1. monoclinic CdZn₃S₂Se₂ [Cm], neutral S vacancy defect (Vac_{S}) (next to 3 Cd and 1 Zn), under +2.4% of biaxial strain in the (11-20) plane (on the ordered crystal's own axes), 32-atom cell, from the pure elements: PET-OMAD-S+D3(BJ) (machine-learned potential) energy of formation 2.89 eV
2. zinc blende InP [F-43m], neutral P-on-In antisite defect (P_{In}), 32-atom cell, In-rich: PBE+D3(BJ) (remark: doubtful: it includes the strain energy of another functional's geometry) energy of formation 2.75 eV
3. trigonal TeSe [P3₂21], neutral interstitial Cu (Cuᵢ), 24-atom cell, Se-rich: SevenNet-l3i5+D3(BJ) (machine-learned potential) energy of formation 0.14 eV
4. trigonal In₂AlN₃ [P3m1], neutral Al vacancy defect (Vac_{Al}), 24-atom cell, from the pure elements: DFT (r2SCAN) energy of formation 7.92 eV
5. orthorhombic BaSi₆N₈O [Imm2], neutral interstitial Si (Siᵢ), 32-atom cell, from the pure elements: DFT (r2SCAN) energy of formation 5.11 eV
6. hexagonal Mg₂PtSi [P6₃/mmc], neutral Mg vacancy defect (Vac_{Mg}), 32-atom cell, from the pure elements: MACE-MPA-0 (machine-learned potential) energy of formation -0.06 eV
7. TiAl [P-6m2], neutral Al vacancy, 36-atom cell, Al-rich: DFT (PBEsol) energy of formation 2.50 eV
8. TaNb2BiO10 [Amm2], neutral Ta-on-Nb antisite (site 2 of 2), 28-atom cell, from the pure elements: SevenNet-0 (machine-learned potential) energy of formation -1.06 eV